| Formula | Space group | System | Method | Remark | Ionization potential [eV] |
|---|---|---|---|---|---|
| GaInN2(11-20) surface | P3m1, trigonal | 8.4 Å film | PBEsol | - | 5.45 |
| As4P3Br3 | - | two-dimensional structure | optB86b-vdW | doubtful | 5.54 |
| Cu2InGaO4 | P-3m1 | (10-10) surface, 10.9 Å film | PBEsol | - | 5.08 |
| high-pressure rhombohedral KO3Cl(11-20) surface | - | 17.1 Å film | HSE06@PBE | - | 7.41 |
| InSbSeTe2 | R3m, rhombohedral | two-dimensional structure, 1 layer | PBEsol+D3(BJ) | doubtful | 4.66 |
| GaAlIn3N2As3(010) surface | Cm, monoclinic | 7.8 Å film | PBE+D3 | - | 5.00 |
| B2NP | P3m1 | (11-20) surface, 4.3 Å film | PBE | - | 5.36 |
| LiI | - | (110) film, about 10 Å thick, with Ag for the outermost Li | r2SCAN+D3(BJ) | - | 6.08 |